When the Ti-Pt-In compound Ti12PtIn3 (space group P4/mmm) is calculated with MS-PBEl, the DOS near E_F (about ±0.4 eV) is 1.305 states/eV per atom.
We ran rVV10 on SnZrS2Se2 (space group Pmn21) and found that its ΔH_f is -0.9 eV atom⁻¹.